Calculations on Zr2PdSi2 [P4/mbm] with SevenNet-l3i5 (machine-learned potential) yield a min. optical phonon freq. at Γ (imag. as negative) of 82.33 cm^-1.

Calculations on rhombohedral USn [R-3m] (uniaxial strain ε = +1.6% along [0001]) with PBEsol yield a min. optical phonon freq. at Γ (imag. as negative) of 56.89 cm^-1.

Calculations on tetragonal ScAsTe [P4/nmm] with PET-OMAD-S (machine-learned potential) yield a min. optical phonon freq. at Γ (imag. as negative) of 73.47 cm^-1.

Calculations on rhombohedral ScBi2S4 [R-3m] with rVV10 yield a min. optical phonon freq. at Γ (imag. as negative) of 22.02 cm^-1.

With PBEsol, we obtain for cubic MnSTe [F-43m] a min. optical phonon freq. at Γ (imag. as negative) of 103.4 cm^-1.

With AM05, we obtain for Pt2Pb3 [P-3m1] a min. optical phonon freq. at Γ (imag. as negative) of 48.89 cm^-1.

With r²SCAN, we obtain for rhombohedral Ag3TaS3Te [R3m] a min. optical phonon freq. at Γ (imag. as negative) of 38.98 cm^-1.

Calculations on trigonal CaZrTeO6 [P312] with PET-OMat-S (machine-learned potential) yield a min. optical phonon freq. at Γ (imag. as negative) of 85.62 cm^-1.